First-principles data

monoclinic hafnium oxide (P2_1/c), scandium-on-hafnium substitution adjacent to interstitial hydrogen, charge -1, spin 1/2, about C1 symmetry, nucleus: Hf with 7 O at 2.09 to 2.24 Å and 1 H at 2.35 Å, with the most spin by DD-PBE0 on HSE06 geometries (remark: hardly checked against measurements for such a metal; this charge is never the stable one; the orbital term is left out, and may be large; the isotropic part lacks core polarization) → isotropic ¹⁷⁷Hf hyperfine coupling a -20.8 MHz, axial ¹⁷⁷Hf hyperfine coupling b (A∥ = a + 2b) 5.64 MHz
amorphous SiO2 after drying, with 1.4 free OH/nm² and exposed, strained Si centers, intact adsorbed SiH2(NHtBu)2, coverage 0.69 per nm² by r2SCAN on r2SCAN+rVV10 geometries (remark: one small patch, and a learned potential made the glass; the surface is metastable, as it has a lower form) → shift of the vacuum level by the adsorbate (relative to the adsorbate-free surface) -1.33 eV